Task: estimate the HSE06+D3(BJ) result for trigonal ZrPt₂Se₄Te₂ [P3m1].
Answer: DOS near E_F (about ±0.4 eV) 0.135 states/eV per atom